Calculated properties

DFT-LDA predicts that B1 N2 Sb1 (P3m1) (remark: doubtful: the average over energy may be far from the value at the Fermi level itself, and can even change the other way) has a density of states N(E) averaged over approximately EF ± 0.4 eV of 0.027 states/eV per atom.

WC predicts that neutral V_Ag in beta-AgMgSb (P4/nmm) (24-atom simulation cell, with respect to the elemental phases) (remark: doubtful: it includes the strain energy of another functional's geometry) has a defect formation enthalpy ΔHf of 0.31 eV.

DFT-LDA gives neutral V_In (next to 1 As and 3 P) in Al2 As3 In2 P1 (R3m) (32-atom simulation cell, with respect to the elemental phases) (remark: doubtful) a defect formation enthalpy ΔHf of 3.80 eV.

GGA-PBEsol gives O2 Ti1 (Pnma) (remark: doubtful: it includes the strain energy of another functional's geometry) an E_f of -3.08 eV per atom. In experiments on O2 Ti1 (phase not stated), the formation enthalpy is -945.4 kJ/mol.

r²SCAN predicts that Bi_Si in N8 Si3 Sn3 (P6̄) (1-in-6 replacement) (remark: doubtful: the k-mesh, or the interpolation on it, may be too coarse) has a total magnetic moment per cell of 0.333 Bohr magnetons and a max. atomic spin moment ms of 0.077 Bohr magnetons.

PBE0@PBE gives θ-Al2O3 (C2/m) a computed largest spacing between adjacent energy levels near the Fermi level of 7.426 eV and a computed energy gap between occupied and unoccupied states of 7.426 eV. Measurements on it find a band gap of 7.4 eV (θ).

DFT-LDA gives Zn_Al (site 5 of 6) in Al6 As5 P1 (Pm) (1-in-12 replacement) a substitution energy E_sub of 1.39 eV.

GGA-PBE gives Sn_Hf in Hf1 N1 (Fm3̄m) (1-in-16 replacement) a density of states N(E) averaged over approximately EF ± 0.4 eV of 0.294 states/eV per atom.